{"compound": "LiB2C4", "space_group": "Amm2", "system": "(010) surface, 11.8 Å film", "method": "DFT-PBEsol", "mean distance to the closest neighbouring atom [angstrom]": 1.569, "extent of the slab's atomic coordinates along the surface normal [angstrom]": 10.26, "shortest nearest-neighbor distance [angstrom]": 1.399}
{"compound": "monoclinic ZrO2", "space_group": "P21/c", "system": "(010) surface, 10.4 Å film", "method": "DFT-PBEsol", "mean distance to the closest neighbouring atom [angstrom]": 2.027, "extent of the slab's atomic coordinates along the surface normal [angstrom]": 9.402, "shortest nearest-neighbor distance [angstrom]": 1.908}